Computed values

## clean (001)-oriented C54 TiSi₂ surface, Ga atom (bonded to 3 C, and to Si and Ti of the surface) of intact adsorbed GaEt3, coverage = 0.64/nm2
r²SCAN ΔSCF on r²SCAN+rVV10 geometries results
remark: not checked against measurements; the thin slab distorts; the surface is metastable, as it has a lower form; at best metastable, as a reacted form is lower
core-level Ga 2p3/2 binding-energy shift (relative to Ga bonded to 3 C in gaseous GaEt3, after adding the adsorbate-free surface's work function): -2.85 eV
initial-state part of the Ga 2p3/2 shift (relative to Ga bonded to 3 C in gaseous GaEt3, after adding the adsorbate-free surface's work function): -0.20 eV
final-state (screening) part of the Ga 2p3/2 shift (relative to Ga bonded to 3 C in gaseous GaEt3, after adding the adsorbate-free surface's work function): -2.65 eV

## gas-phase silylation Ru(C2H5)Cp(CO)2 + SiH4 → Ru(SiH3)Cp(CO)2 + C2H6
transition-state theory with Eckart tunneling on PW6B95-D3(BJ)//ωB97X-D3(BJ) results
remark: not checked against measurements; part of the path wasn't followed, so the barrier may be higher
log₁₀ of the rate coefficient in cm³ molecule⁻¹ s⁻¹ at 100 °C in the high-pressure limit: -35.0
log₁₀ of the rate coefficient in cm³ molecule⁻¹ s⁻¹ at 200 °C in the high-pressure limit: -30.3
log₁₀ of the rate coefficient in cm³ molecule⁻¹ s⁻¹ at 300 °C in the high-pressure limit: -27.3
log₁₀ of the rate coefficient in cm³ molecule⁻¹ s⁻¹ at 400 °C in the high-pressure limit: -25.1